First-principles data

Task: estimate the r2SCAN+D3(BJ) result for a titanium-for-gallium substitution (Ti_Ga) in rhombohedral Ga1 S1 [R-3m] (on 1 of 14 sublattice sites).
Answer: substitution energy 0.4 eV

Task: estimate the GGA-PBEsol result for monoclinic ordered Mg0.5Hg0.5S (010) [Cm] (3.8 Å thick).
Answer: EA 3.8 eV

Task: estimate the HSE result for a (0001)-cut slab of Co1 Cu2 Ni3 (thickness ~12 Å, Pt replacing the outermost Ni atoms).
Answer: calculated band-gap energy 0.0 eV

Task: estimate the GGA-PBEsol result for tetragonal Ag2 Ge1 Hg1 Te4 (100) [I-42m] (15.8 Å thick).
Answer: calculated band-gap energy 0.5 eV

Task: estimate the r²SCAN result for tetragonal Al1 Mg1 Y2 [P4/mmm].
Answer: cell parameter a 5.196 Å and length of lattice vector c 3.730 Å

Task: estimate the r²SCAN result for a bismuth-for-tin substitution (Bi_Sn) (site 3 of 3) in monoclinic ordered Sn0.25Si0.75 [Pm] (on 1 of 6 sublattice sites).
Answer: cell parameter a 7.037 Å, b-axis lattice constant 4.020 Å, length of lattice vector c 9.936 Å, ⟨d⟩ from the doped site to its 4 NNs 2.736 Å and ΔV_atom/V_atom 0.545 %

Task: estimate the SG4 result for a neutral vacant tin site (Va_Sn) in rhombohedral Hf1 S2 Sn1 [R-3m] (relative to the pure elements, supercell of 36 atoms) (remark: doubtful: it includes the strain energy of another functional's geometry).
Answer: energy of formation 0.3 eV

Task: estimate the LDA result for triclinic Cu1 F5 Hg1 [P-1] (remark: doubtful: the run may have ended in a false, metastable or unconverged electronic or spin state).
Answer: highest spin moment of any atom 0.000 μ_B

Task: estimate the PET-MAD-S 1.6 (machine-learned potential) result for BaSr3Pd [Cmc21].
Answer: formation enthalpy -0.3 eV per atom

Q: What does PET-OMAD-S (machine-learned potential) give for CdAl4SbP3Se [Pm]?
A: The bulk modulus B is 68 GPa.

Q: What does r²SCAN give for orthorhombic Ge2 Si2 Ti5 W1 (010) [Cmmm] (6.5 Å thick)?
A: The D(E) averaged from about 0.2 eV below to about 0.2 eV above EF is 0.750 states/eV per atom.

Task: estimate the GGA-PBEsol result for Nb substituting for Au in A15 Ta3Au [Pm-3n] (6.25% Nb).
Answer: D(E) averaged from about 0.4 eV below to about 0.4 eV above EF 1.044 states/eV per atom